{"formula": "monoclinic HfO2", "case": "nitrogen interstitial defect adjacent to a hydrogen interstitial defect, net spin 1 μB at charge -1 and 0 μB at charge -2, in a metastable form at charge -2", "xc": "HISS", "remark": "one charge is never the lowest (negative U); the same atoms are lower as another defect", "ΔQ in the one-dimensional configuration coordinate diagram (-1/-2) [amu^½ Å]": 3.88, "largest atomic displacement between the -1 and -2 charge states [angstrom]": 0.30}